Calculated properties

RPBE predicts that Ti at the coincidence interface of Ir(111) with TiN(001) (one solute atom per 1.02 nm², matched at 16:11 surface cells, rotated by 4.3°, TiN strained by 3.6% and 0.3%) (remark: not checked against measurements; an idealized interface, with no sites tried inside the TiN) has a segregation energy at the most stable site, relative to a substitutional site in bulk Ir (negative = favorable segregation) of -0.23 eV. r2SCAN predicts that niobium at the Σ5 (310)[001] symmetric tilt grain boundary in fcc iridium (solute on the Ir site 0.6 Å away from the interface plane, boundary area of 0.94 nm² per solute atom) (remark: this method missed its lab check) has an E_seg vs. substitutional solute in bulk Ir (E_seg < 0: segregation favored) of 0.48 eV.